Calculated properties

[PBE+U] EuPt5Sn (R-3): a = 5.431 Å, length of lattice vector c = 31.45 Å
[PBEsol] Y2Hf3C4P (R3m), on the lattice of Sc2Hf3C4P: theoretical bandgap = 0.00 eV
[LDA] O9 Pb3 Ti2 Zr1 (#25) (remark: doubtful): harmonic average of the effective mass of holes over crystal directions = 0.481 m0
[rSCAN] Al3 S1 Se1 Te1, nanosheet: ionization potential (IP) = 5.93 eV
[PBEsol] Al2 In1 O6 Sc1 (#146), (10-10) plane strained biaxially by +1%: V/N = 10.1 A^3/atom
[PBE] rutile-type zirconia, (001) plane strained biaxially by -2.25%: theoretical bandgap = 3.65 eV [observed: ZrO2 (phase not stated): band gap = 5.8 eV (gate oxide)]
[PBE] Al1 Ga2 N3 (#156), (10-10) plane strained biaxially by +1.2%: length of lattice vector c = 15.71 Å, ρ = 4.982 g/cm^3, ⟨d_NN⟩ = 1.944 Å, shortest Ga–neighbor distance in the first coordination shell = 1.958 Å, maximum first-shell bond length around gallium = 2.003 Å, lattice strain perpendicular to the (10-10) planes = -0.691 %
[LDA] B2NP (P-4m2): harmonic average of the effective mass of holes over crystal directions = 0.245 m0, G_H = 222.4 GPa, Hill Young's modulus E_H = 510.5 GPa, second-order elastic constant C11 = 537.2 GPa, second-order elastic constant C12 = 42.18 GPa
[PBEsol] Ba1 O6 Pb1 Ti2 (#25), (010) plane strained biaxially by +0.8% (remark: doubtful): electron effective mass = 0.70 m0
[PBEsol] Al3 Sn1 (#194): bulk modulus = 67 GPa
[PET-OMat-S (machine-learned potential)] Na2Zn2CSe (P4mm), -1.2% uniaxial strain along [001]: V/N = 18.1 A^3/atom
[PBEsol] ordered Hf0.5Zr0.5N (#123), (001) plane strained biaxially by -1%: density of states within about 0.2 eV of the Fermi energy = 0.302 states/eV per atom, average v_F = 10.22 10⁵ m/s, E(ε) − E(0) = 5.176 meV/atom, mean in-plane stress σ_∥ (positive = tensile) = -7.116 GPa
[r2SCAN] C3 O8 Si1 (#5): electron effective mass = 2.30 m0
[PBEsol] molybdenum trioxide, nanosheet, strained +1% along both in-plane axes: E(ε) − E(0) = 1.562 meV/atom, mean normal membrane stress (tension positive) = 1.596 N/m
[PBEsol] Nb1 Si4 W1 (#123): density of states within about 0.2 eV of the Fermi energy = 0.238 states/eV per atom, direction-averaged Drude plasma frequency = 3.741 eV, ħω_p,ab = 4.287 eV, ħω_p,c = 2.286 eV, ρ × λ (directional average) = 21.93 10⁻¹⁶ Ω m², ab-plane ρ × λ = 16.86 10⁻¹⁶ Ω m²
[HSE06+D3(BJ)-ATM] KBiO2 (R-3m), on the lattice of RbBiO2: theoretical bandgap = 1.84 eV